Simulation summary

At the r²SCAN+rVV10 level, the barium bismuth nitride Ba9Bi3N2 in P-3m1, #164 shows a mean Bader effective charge Q_B of Ba of 1.08 e, a mean Bader effective charge Q_B of Bi of -1.92 e and a mean Bader effective charge Q_B of N of -1.83 e.